[r2SCAN+rVV10//rev-vdW-DF2] reaction WOCl4* + Si* → WOCl3* + SiCl* on Si-terminated tetragonal WSi2(112) precovered with 12.1 O per nm², surface cell area 1.24 nm² (remark: the same calculation in rev-vdW-DF2 missed its lab check on clean surfaces' barriers; the surface itself rearranges; the layer rearranges into a higher form than its reference, and a lower one may exist; an adsorbed state may be short-lived; the barrier may be far too high, as the path may not begin at the reactant's lowest pose; may include a further rebuilding of the surface; a lower path may have been missed): Ea,rev (from separately adsorbed products) = 4.83 eV
[optB88-vdW//rev-vdW-DF2] CO* → C* + O* reaction on silicon-terminated NiSi2(111) precovered with 15.6 silicon atoms per nm², surface cell area 1.15 nm² (remark: the same calculation in rev-vdW-DF2 missed its lab check on clean surfaces' barriers; the surface itself rearranges; an adsorbed state may be short-lived; the barrier may be too high, as the path starts above the reactants' lowest state): Ea,rev (from separately adsorbed products) = 1.27 eV